First-principles data

monoclinic HfO2, Sn_Hf–Cu_i, in its lowest form at each charge by HSE06 hybrid DFT (remark: not checked against measurements) -> shift of the defect formation energy on -1.5% hydrostatic volume change, q = -1, Fermi level pinned at the valence band maximum 369 meV, shift of the defect formation energy on +1.5% hydrostatic volume change, q = -1, Fermi level pinned at the valence band maximum -358 meV, change in defect formation energy at -2% biaxial strain in the (001) plane for charge state -1, with the Fermi level at the VBM 641 meV, change in defect formation energy at +2% biaxial strain in the (001) plane for charge state -1, with the Fermi level at the VBM -703 meV, formation energy change ΔE_form at the VBM for defect charge -1 (uniaxial stress ∥ [100], -1% strain) 142 meV, formation energy change ΔE_form at the VBM for defect charge -1 (uniaxial stress ∥ [100], +1% strain) -146 meV
zinc-blende GaAs (space group F-43m), Se_As defect, in its lowest form at each charge by HSE06 hybrid DFT -> shift of the defect formation energy on -1.5% hydrostatic volume change, q = +1, Fermi level pinned at the valence band maximum 28 meV, shift of the defect formation energy on +1.5% hydrostatic volume change, q = +1, Fermi level pinned at the valence band maximum -27 meV, change in defect formation energy at -2% biaxial strain in the (001) plane for charge state +1, with the Fermi level at the VBM 119 meV, change in defect formation energy at +2% biaxial strain in the (001) plane for charge state +1, with the Fermi level at the VBM 93 meV, formation energy change ΔE_form at the VBM for defect charge +1 (uniaxial stress ∥ [110], -1% strain) 69 meV, formation energy change ΔE_form at the VBM for defect charge +1 (uniaxial stress ∥ [110], +1% strain) 24 meV
monoclinic ZrO2 (space group P21/c), C_O–Ti_Zr, in its lowest form at each charge by HSE06 hybrid DFT (remark: not checked against measurements) -> shift of the defect formation energy on -1.5% hydrostatic volume change, q = +4, Fermi level pinned at the valence band maximum 133 meV, shift of the defect formation energy on +1.5% hydrostatic volume change, q = +4, Fermi level pinned at the valence band maximum -202 meV, change in defect formation energy at -2% biaxial strain in the (001) plane for charge state +4, with the Fermi level at the VBM -85 meV, change in defect formation energy at +2% biaxial strain in the (001) plane for charge state +4, with the Fermi level at the VBM -261 meV, formation energy change ΔE_form at the VBM for defect charge +4 (uniaxial stress ∥ [100], -1% strain) -78 meV, formation energy change ΔE_form at the VBM for defect charge +4 (uniaxial stress ∥ [100], +1% strain) 54 meV
α-Al2O3, Mg_Al–Zr_Al, in its lowest form at each charge by HSE06 hybrid DFT (remark: the supercell may bias an open shell's anisotropy; not checked against measurements) -> shift of the defect formation energy on -1.5% hydrostatic volume change, q = -1, Fermi level pinned at the valence band maximum 409 meV, shift of the defect formation energy on +1.5% hydrostatic volume change, q = -1, Fermi level pinned at the valence band maximum -401 meV, change in defect formation energy at -2% biaxial strain in the (001) plane for charge state -1, with the Fermi level at the VBM 855 meV, change in defect formation energy at +2% biaxial strain in the (001) plane for charge state -1, with the Fermi level at the VBM -1066 meV, change in defect formation energy at -1% strain under uniaxial stress along [100] for charge state -1, most favorable orientation, Fermi level at the VBM 133 meV, change in defect formation energy at +1% strain under uniaxial stress along [100] for charge state -1, most favorable orientation, Fermi level at the VBM -209 meV
cassiterite (SnO2), Hg_Sn defect, in its lowest form at each charge by HSE06 hybrid DFT (remark: the supercell may bias an open shell's anisotropy; not checked against measurements) -> shift of the defect formation energy on -1.5% hydrostatic volume change, q = +1, Fermi level pinned at the valence band maximum 18 meV, shift of the defect formation energy on +1.5% hydrostatic volume change, q = +1, Fermi level pinned at the valence band maximum -23 meV, change in defect formation energy at -2% biaxial strain in the (001) plane for charge state +1, with the Fermi level at the VBM -107 meV, change in defect formation energy at +2% biaxial strain in the (001) plane for charge state +1, with the Fermi level at the VBM 57 meV, formation energy change ΔE_form at the VBM for defect charge +1 (uniaxial stress ∥ [100], -1% strain) -13 meV, formation energy change ΔE_form at the VBM for defect charge +1 (uniaxial stress ∥ [100], +1% strain) 5 meV
α-GaN, As_N–Fe_Ga, in its lowest form at each charge by HSE06 hybrid DFT (remark: not checked against measurements) -> shift of the defect formation energy on -1.5% hydrostatic volume change, q = +1, Fermi level pinned at the valence band maximum 297 meV, shift of the defect formation energy on +1.5% hydrostatic volume change, q = +1, Fermi level pinned at the valence band maximum -290 meV, change in defect formation energy at -2% biaxial strain in the (001) plane for charge state +1, with the Fermi level at the VBM 889 meV, change in defect formation energy at +2% biaxial strain in the (001) plane for charge state +1, with the Fermi level at the VBM -709 meV, change in defect formation energy at -1% strain under uniaxial stress along [100] for charge state +1, most favorable orientation, Fermi level at the VBM 184 meV, change in defect formation energy at +1% strain under uniaxial stress along [100] for charge state +1, most favorable orientation, Fermi level at the VBM -112 meV
4H-SiC (space group P63mc), Be on Si's site next to Sc on Si's site, in its lowest form at each charge by HSE06 hybrid DFT (remark: not checked against measurements) -> change in defect formation energy at -1.5% volumetric strain under hydrostatic deformation, charge state 0 141 meV, change in defect formation energy at +1.5% volumetric strain under hydrostatic deformation, charge state 0 -152 meV, change in defect formation energy at +2% biaxial strain in the (001) plane for charge state 0 -393 meV, change in defect formation energy at -1% strain under uniaxial stress along [100] for charge state 0, most favorable orientation -93 meV, change in defect formation energy at +1% strain under uniaxial stress along [100] for charge state 0, most favorable orientation -142 meV
cubic Cu2O (space group Pn-3m), Zn_Cu–Zn_Cu, in its lowest form at each charge by HSE06 hybrid DFT (remark: the pair may not be bound; not checked against measurements) -> shift of the defect formation energy on -1.5% hydrostatic volume change, q = +2, Fermi level pinned at the valence band maximum 46 meV, shift of the defect formation energy on +1.5% hydrostatic volume change, q = +2, Fermi level pinned at the valence band maximum -47 meV, formation energy relative to the unstrained crystal at -2% biaxial strain in the (001) plane, most stable orientation, defect charge +2, Fermi energy at the valence band edge 115 meV, formation energy relative to the unstrained crystal at +2% biaxial strain in the (001) plane, most stable orientation, defect charge +2, Fermi energy at the valence band edge 157 meV, change in defect formation energy at -1% strain under uniaxial stress along [110] for charge state +2, most favorable orientation, Fermi level at the VBM 47 meV, change in defect formation energy at +1% strain under uniaxial stress along [110] for charge state +2, most favorable orientation, Fermi level at the VBM 24 meV
zircon-type HfSiO4, P_Si–Y_Hf, in its lowest form at each charge by HSE06 hybrid DFT (remark: the supercell may bias an open shell's anisotropy; not checked against measurements) -> shift of the defect formation energy on -1.5% hydrostatic volume change, q = +1, Fermi level pinned at the valence band maximum 155 meV, shift of the defect formation energy on +1.5% hydrostatic volume change, q = +1, Fermi level pinned at the valence band maximum -172 meV, change in defect formation energy at +2% biaxial strain in the (001) plane for charge state +1, with the Fermi level at the VBM -435 meV, change in defect formation energy at -1% strain under uniaxial stress along [100] for charge state +1, most favorable orientation, Fermi level at the VBM 86 meV, change in defect formation energy at +1% strain under uniaxial stress along [100] for charge state +1, most favorable orientation, Fermi level at the VBM -126 meV
bcc Fe (space group Im-3m), Mg_Fe defect by RPBE (remark: this method missed its lab check) -> hydrostatic strain-induced shift in formation energy at ΔV/V = -1.5% 110 meV, hydrostatic strain-induced shift in formation energy at ΔV/V = +1.5% -113 meV, formation energy shift under -2% in-plane biaxial strain on (110) 170 meV, formation energy shift under +2% in-plane biaxial strain on (110) -161 meV, ΔE^f (σ ∥ [100], ε = -1%) 21 meV, ΔE^f (σ ∥ [100], ε = +1%) -24 meV
cubic C (space group Fd-3m), O_C–S_C, in its lowest form at each charge by HSE06 hybrid DFT -> shift of the defect formation energy on -1.5% hydrostatic volume change, q = +2, Fermi level pinned at the valence band maximum 445 meV, shift of the defect formation energy on +1.5% hydrostatic volume change, q = +2, Fermi level pinned at the valence band maximum -435 meV, formation energy relative to the unstrained crystal at -2% biaxial strain in the (001) plane, most stable orientation, defect charge +2, Fermi energy at the valence band edge 1305 meV, formation energy relative to the unstrained crystal at +2% biaxial strain in the (001) plane, most stable orientation, defect charge +2, Fermi energy at the valence band edge -540 meV, change in defect formation energy at -1% strain under uniaxial stress along [110] for charge state +2, most favorable orientation, Fermi level at the VBM 260 meV, change in defect formation energy at +1% strain under uniaxial stress along [110] for charge state +2, most favorable orientation, Fermi level at the VBM -232 meV